Simulation summary

VW3 (space group Cmmm) by GGA-PBE → density of states within about 0.2 eV of the Fermi energy 0.487 states/eV per atom
Ge<sub>7</sub>C (space group No. 156), +1.6% biaxial strain in the (0001) plane by GGA-PBE (remark: doubtful: the k-mesh, or the interpolation on it, may be too coarse) → density of states within about 0.2 eV of the Fermi energy 0.090 states/eV per atom
Mo3Co3Ge2Si (space group P-6) by GGA-PBE → density of states within about 0.2 eV of the Fermi energy 1.274 states/eV per atom
In<sub>4</sub>GaAsSb<sub>4</sub> (space group No. 166) by SCAN → density of states within about 0.2 eV of the Fermi energy 0.573 states/eV per atom
RuNiGeSi (space group No. 6), on the lattice of CoNiGeSi by GGA-PBEsol (remark: doubtful) → density of states within about 0.2 eV of the Fermi energy 0.223 states/eV per atom
Hf<sub>2</sub>CN (space group No. 59), -2.4% biaxial strain in the (100) plane, other dimensions held by GGA-PBE → density of states within about 0.2 eV of the Fermi energy 0.190 states/eV per atom, elastic strain energy 30.66 meV atom⁻¹, average in-plane stress (tensile positive) -17.18 GPa
MgAgZn2 (space group Fm-3m) by PW91 → density of states within about 0.2 eV of the Fermi energy 0.243 states/eV per atom, average Fermi velocity 12.73 10⁵ m/s
TaCrP8 (space group C2) by AM05 → density of states within about 0.2 eV of the Fermi energy 0.252 states/eV per atom